## trigonal Se(10-10)/tetragonal MnF2(100) stack
r²SCAN+rVV10 results
work of separation: 0.347 J/m²
shortest distance across: 2.93 Å
interface dipole: -0.884 eV

## cubic Si(111)/cubic CaTe(100) stack
r²SCAN+rVV10 results
work of separation: 1.02 J/m²
shortest distance across: 2.70 Å
interface dipole: 1.78 eV